* bare Cu(111) versus methylated amorphous SiO2 (a model of SiOCH), with 2.8 Si-CH3 and 1.4 OH per nm², initial uptake of bis(ethylcyclopentadienyl)ruthenium after the inhibitor methanesulfonic acid (100 Pa; a layer with a one-molecule gap in each cell wherever it stays, which leaves SiOCH with none), precursor at 10 Pa: transition-state theory on rev-vdW-DF2//r²SCAN+rVV10 (no better than guessing on published processes) (remark: this method missed its lab check on sticking probabilities; first steps on ideal surfaces, not a film's selectivity; one patch of a glass that a learned potential made; the slab may have a lower form; this approach missed its lab check on selectivity; uptake on Cu(111) is rough; uptake on SiOCH may be too high) log10 of the uptake rate on Cu(111) over that on SiOCH (250 °C) 3.0